DFT results

With HSE06-D3(BJ)//r²SCAN+rVV10, we obtain for the reaction H* + H* → H2(g) (recombinative desorption) at two bonded surface atoms (Al-H and N-H) on AlN (11-20) surface, otherwise clean (1.07 nm² simulation cell) (remark: r2SCAN+rVV10 missed its lab check on barriers) an activation barrier of 1.57 eV and a reverse barrier (from the adsorbed products) of 0.85 eV.

Calculations on the reaction Si(NCO)4 → Si(NCO)3* + NCO* on Mo (110), bare (1.12 nm² periodic slab model) with rev-vdW-DF2//r²SCAN+rVV10 (remark: r2SCAN+rVV10 missed its lab check on barriers) yield an activation barrier (from the adsorbed state) of 0.92 eV and a transition-state energy (relative to the separated reactants) of -3.75 eV.

Calculations on the reaction O-H* + SiMe(OMe)3 → O-SiMe(OMe)2* + MeOH (first ligand exchange) on a-SiO2 (4.1 OH/nm²) (computational cell spanning 1.45 nm^2) with rev-vdW-DF2//r²SCAN+rVV10 (remark: r2SCAN+rVV10 missed its lab check on barriers; one patch of a glass that a learned potential made) yield an activation barrier (from the adsorbed state) of 1.21 eV, a transition-state energy (relative to the separated reactants) of -0.02 eV, a reverse barrier (from the adsorbed products) of 1.12 eV and an overall barrier (largest rise from any state to a later one, desorption included) of 1.21 eV.

With HSE06-D3(BJ)//r²SCAN+rVV10, we obtain for the reaction Si2H6(g) → SiH3* + SiH3* (dissociative adsorption) at the two atoms of one dimer (bare Si and bare Si) on Si(001)-(2×1):H with one C atom immediately below the reaction site, which is itself not part of the H coverage (2.36 nm² simulation cell) (remark: r2SCAN+rVV10 missed its lab check on barriers; a lower path may exist) an activation barrier (from the adsorbed state) of 0.57 eV, a transition-state energy (relative to the separated reactants) of -0.13 eV, a reverse barrier of 2.79 eV and an overall barrier (largest rise from any state to a later one) of 0.57 eV.

With HSE06-D3(BJ)//r²SCAN+rVV10, we obtain for the reaction N-H* + Ru(PhEt)(Et-chd) → N-Ru(Et-chd)(PhEt·H)* (Ru(PhEt)(Et-chd) = (1-ethyl-1,4-cyclohexadiene)(ethylbenzene)ruthenium) at a full inhibitor layer of acetylacetone (enol) (bound by Hacac + NH2* → C5H7O2* + NH3; 3.4 per nm²) on amorphous Si3N4 with 4.3 NH2 and 4.3 NH per nm² (1.16 nm² cell) (remark: not checked against measurements; crowded by its periodic images; from a constrained structure, not a true saddle; its edge-sharing tetrahedra may be unusually reactive; one patch of a glass that a learned potential made; the slab has a lower form) an activation barrier (from the adsorbed state) of 8.68 eV.

Calculations on the reaction Hacac → acac* + H* (by O-H scission; Hacac = acetylacetone (enol)) on a-Al2O3 (7.2 OH/nm²) (1.11 nm² periodic slab model) with r²SCAN+rVV10 (remark: this method missed its lab check on barriers; a lower path may exist; one patch of a glass that a learned potential made; the slab has a lower form) yield an activation barrier (from the adsorbed state) of 1.06 eV and a transition-state energy (relative to the separated reactants) of -0.38 eV.

Calculations on the reaction C3H9OSi* + H* → C3H10OSi at a full inhibitor layer of (dimethylamino)trimethylsilane (bound by SiMe3(NMe2) + H* → SiC3H9* + C2H7N; 2.7 per nm²) on amorphous MoO3 surface bearing 4.1 OH groups per square nanometer, a model of the native oxide on Mo metal (1.46 nm² periodic slab model) with r²SCAN+rVV10 (remark: this method missed its lab check on layers' densities and losses; an approximate top, which may be no true saddle; one patch of a glass that a learned potential made) yield an activation barrier of 1.09 eV.

With rev-vdW-DF2//r²SCAN+rVV10, we obtain for the reaction AsH3(g) → AsH2* + H* (dissociative adsorption) at two neighbouring top atoms (bare Si and bare Si) on Si(111) surface with its remaining dangling bonds terminated by H (1.15 nm² simulation cell) (remark: r2SCAN+rVV10 missed its lab check on barriers; a barrierless path may exist) an activation barrier (from the adsorbed state) of 0.01 eV, a transition-state energy (relative to the separated reactants) of -0.83 eV and a reverse barrier of 1.92 eV.